With transition-state theory on optB88-vdW//r²SCAN+rVV10, we obtain for the reaction O-H* + SiMe3(NMe2) → O-SiMe3* + HNMe2 (SiMe3(NMe2) = (dimethylamino)trimethylsilane) on OH-terminated monoclinic HfO₂(1̄11) (2.3 terminal and 2.3 bridging OH nm⁻²) (at a gas pressure of 10 Pa, in a 1.31 nm² simulation cell) (remark: r2SCAN+rVV10 missed its lab check on sticking probabilities; the reference surface relaxed to a lower form) a log10 of the reverse rate constant in s⁻¹ (250 °C) of -1.0 and a log10 of the reaction probability per collision (250 °C) of -4.6. Calculations on the reaction HfCp(NMe2)3 → C11H22HfN3* + H* (by C-H scission; HfCp(NMe2)3 = (cyclopentadienyl)tris(dimethylamido)hafnium) at a full inhibitor layer of pyridine (bound by pyridine → pyridine*; 2.5 per nm²) on clean Ru(0001) (at a gas pressure of 10 Pa, in a 1.57 nm² simulation cell) with transition-state theory on r²SCAN+rVV10 (remark: not checked against measurements; a product has no bond to the surface, and might desorb; an unconfirmed saddle; with estimated vibrations) yield a log10 of the reverse rate constant in s⁻¹ (250 °C) of 11.1. Calculations on the reaction Ru(EtCp)2 → C14H17Ru* + H* (by C-H scission; Ru(EtCp)2 = bis(ethylcyclopentadienyl)ruthenium) at a full inhibitor layer of bis(dimethylamino)dimethylsilane (bound by SiMe2(NMe2)2 → SiC6H17N2* + ½ H2; 0.7 per nm²) on bare Co(0001) (1.47 nm² cell, gas at 10 Pa) with transition-state theory on optB88-vdW//r²SCAN+rVV10 (remark: not checked against measurements; no path to this product was searched; the inhibitors move aside, over an unknown barrier; with estimated vibrations) yield a log10 of the reverse rate constant in s⁻¹ (250 °C) of 0.4. Calculations on the reaction MoCl5 → MoCl4* + Cl* at a full inhibitor layer of pivalic acid (bound by tBuCOOH + OH* → C5H9O2* + H2O; 3.6 per nm²), less one molecule per cell, on amorphous Al₂O₃ with 7.2×10¹⁴ OH/cm² (at a gas pressure of 10 Pa, in a 1.11 nm² simulation cell) with transition-state theory on rev-vdW-DF2//r²SCAN+rVV10 (remark: not checked against measurements; a surface atom is drawn up, over an unknown barrier; from a constrained structure, not a true saddle; in the adsorbed product the ligand only bridges to the surface; one patch of a glass that a learned potential made; other bonds change too; the constraint may raise the top; the slab has a lower form; with estimated vibrations) yield a log10 of the reverse rate constant in s⁻¹ (400 °C) of -2.7. With transition-state theory on rev-vdW-DF2//r²SCAN+rVV10, we obtain for the reaction N-H* + MoCl5 → N-MoCl4* + HCl at a full inhibitor layer of 2,2,6,6-tetramethyl-3,5-heptanedione (enol) (bound by Hthd + NH2* → C11H19O2* + NH3; 1.7 per nm²), less one molecule per cell, on amorphous Si₃N₄ surface with 4.3 NH₂ nm⁻² and 4.3 NH nm⁻² (at a gas pressure of 10 Pa, in a 1.16 nm² simulation cell) (remark: not checked against measurements; an unconfirmed saddle; its edge-sharing tetrahedra may be unusually reactive; one patch of a glass that a learned potential made; the reference layer relaxed to a lower form; the slab has a lower form; with estimated vibrations) a log10 of the reverse rate constant in s⁻¹ (400 °C) of 10.3 and a log10 of the reaction probability per collision (400 °C) of -0.8. Calculations on the reaction O-H* + SiMe3(NEt2) → O-SiMe3* + HNEt2 (SiMe3(NEt2) = (diethylamino)trimethylsilane) on amorphous SiO₂ with 4.1×10¹⁴ OH/cm² (at a gas pressure of 10 Pa, in a 1.45 nm² simulation cell) with transition-state theory on optB88-vdW//r²SCAN+rVV10 (remark: r2SCAN+rVV10 missed its lab check on sticking probabilities; one patch of a glass that a learned potential made; the reference surface relaxed to a lower form; the slab has a lower form) yield a log10 of the reverse rate constant in s⁻¹ (250 °C) of 1.4 and a log10 of the reaction probability per collision (250 °C) of -0.4. Calculations on the reaction MoO2Br2 → MoO2Br* + Br* at a full inhibitor layer of bis(dimethylamino)dimethylsilane (bound by SiMe2(NMe2)2 → SiC6H17N2* + ½ H2; 2.0 per nm²), less one molecule per cell, on bare Mo(110) (1.54 nm² cell, gas at 10 Pa) with transition-state theory on optB88-vdW//r²SCAN+rVV10 (remark: not checked against measurements; an unconfirmed saddle; other bonds change too; with estimated vibrations) yield a log10 of the reverse rate constant in s⁻¹ (400 °C) of 8.7. Calculations on the reaction [C4H10O3P]* + MoO2Cl2 → Cl* + [C4H10O3P]MoO2Cl* at a full inhibitor layer of butylphosphonic acid (bound by BuPO3H2 → PC4H10O3* + ½ H2; 5.4 per nm²) on clean Cu(111) (at a gas pressure of 10 Pa, in a 1.48 nm² simulation cell) with transition-state theory on optB88-vdW//r²SCAN+rVV10 (remark: not checked against measurements; a chelated product may be lower; a higher saddle may lie on the way; from a constrained structure, not a true saddle; the top may be a constrained point on the way into the layer; with estimated vibrations) yield a log10 of the reverse rate constant in s⁻¹ (400 °C) of 1.7. Calculations on the reaction MoCl4* + H2 → MoHCl3* + HCl on wurtzite CoO(0001) with 5.7 bridging OH per nm² (a model of cobalt's native oxide), carrying the product of MoCl5 → MoCl4* + Cl* (at a gas pressure of 10 Pa, in a 1.40 nm² simulation cell) with transition-state theory on optB88-vdW//r²SCAN+rVV10 (remark: not checked against measurements; a lower path may exist; a spin crossing wasn't calculated; other bonds change too; the precursor's own reaction is doubtful; this method nearly closes the oxide's gap) yield a log10 of the reverse rate constant in s⁻¹ (250 °C) of 9.0. Calculations on the reaction [C2H3O2]* + MoF6 → F* + [C2H3O2]MoF5* at a full inhibitor layer of acetic acid (bound by AcOH → C2H3O2* + ½ H2; 5.6 per nm²), less one molecule per cell, on bare TiN(100) (1.78 nm² cell, gas at 10 Pa) with transition-state theory on rev-vdW-DF2//r²SCAN+rVV10 (remark: not checked against measurements; other bonds change too; with estimated vibrations) yield a log10 of the reverse rate constant in s⁻¹ (400 °C) of 10.6. With transition-state theory on optB88-vdW//r²SCAN+rVV10, we obtain for the reaction MoCl5 → MoCl4* + Cl* at a full inhibitor layer of benzenethiol (bound by PhSH → C6H5* + S* + ½ H2; 2.0 per nm²), less one molecule per cell, on clean W(110) (at a gas pressure of 10 Pa, in a 1.48 nm² simulation cell) (remark: not checked against measurements; from a constrained structure, not a true saddle; with estimated vibrations) a log10 of the reverse rate constant in s⁻¹ (400 °C) of 8.0 and a log10 of the reaction probability per collision (400 °C) of 0.0. With transition-state theory on rev-vdW-DF2//r²SCAN+rVV10, we obtain for the reaction HfCl4 → HfCl3* + Cl* at a full inhibitor layer of acetic acid (bound by AcOH → C2H3O2* + ½ H2; 7.2 per nm²), less one molecule per cell, on clean Pt(111) (at a gas pressure of 10 Pa, in a 1.67 nm² simulation cell) (remark: not checked against measurements; an inhibitor lifts off the surface, over an unknown barrier; includes a rearrangement of the surface; the inhibitors move aside, over an unknown barrier; with estimated vibrations) a log10 of the reverse rate constant in s⁻¹ (250 °C) of 7.5 and a log10 of the forward rate per site in s⁻¹, ignoring the reverse reaction (250 °C) of 4.1. Calculations on the reaction O-H* + MoCp2H2 → O-MoH2(C5H5)* + CpH (MoCp2H2 = bis(cyclopentadienyl)dihydridomolybdenum) on hydroxylated m-ZrO₂(1̄11) surface (4.5 bridging OH/nm²) (at a gas pressure of 10 Pa, in a 1.33 nm² simulation cell) with transition-state theory on optB88-vdW//r²SCAN+rVV10 (remark: r2SCAN+rVV10 missed its lab check on sticking probabilities) yield a log10 of the reverse rate constant in s⁻¹ (250 °C) of 6.4 and a log10 of the reaction probability per collision (250 °C) of -9.0. With transition-state theory on r²SCAN+rVV10, we obtain for the reaction Hf(NMe2)4 → Hf(NMe2)3* + NMe2* (with further changes of bonds; Hf(NMe2)4 = tetrakis(dimethylamido)hafnium) on hydroxylated wurtzite ZnO(0001), with 5.6 bridging OH per nm² (1.08 nm² cell, gas at 10 Pa) (remark: this method missed its lab check on sticking probabilities; crowded by its periodic images; other bonds change too; the polar slab has an unscreened field; the saddle may be that of another motion; with estimated vibrations) a log10 of the reverse rate constant in s⁻¹ (250 °C) of 1.5.